Calculated properties

beta-gallium(III) oxide (C2/m, monoclinic), aluminum–lithium defect pair (AlGa–LiGa), charge -1, spin 1/2, on the Ga site with 4 O at a mean 1.84 Å and the Ga site with 6 O at a mean 2.00 Å, about C1 symmetry, nucleus: Ga with 4 O at 1.83 to 1.86 Å, 4.27 Å from the atom with the most spin by HSE06 => quadrupole coupling eQVzz/h of ⁶⁹Ga 15.5 MHz, field-gradient asymmetry η 0.71, net spin on the atom (in its Voronoi cell) -0.001 electrons
gallium nitride (GaN), palladium replacing gallium (PdGa), charge -1, spin 1, about Cs symmetry, nucleus: Ga with 4 N at 1.90 to 1.96 Å, 3.24 Å from the atom with the most spin, mean of 2 alike by PBEsol on HSE06 geometries => quadrupole coupling eQVzz/h of ⁶⁹Ga -12.2 MHz, net spin on the atom (in its Voronoi cell) 0.004 electrons
α-aluminum oxide (R3̄c, rhombohedral), chlorine–gallium defect pair (ClO–GaAl), charge 0, spin 1/2, about C1 symmetry, nucleus: Ga with 3 O at 1.90 to 2.03 Å and 1 Cl at 2.43 Å, part of the defect and with the most spin by HSE06 (remark: this charge is never the stable one) => quadrupole coupling eQVzz/h of ⁶⁹Ga 40.0 MHz, field-gradient asymmetry η 0.64, net spin on the atom (in its Voronoi cell) 0.451 electrons, net s spin on the atom (in its PAW sphere) 0.412 electrons, net p spin on the atom (in its PAW sphere) 0.008 electrons, net d spin on the atom (in its PAW sphere) 0.009 electrons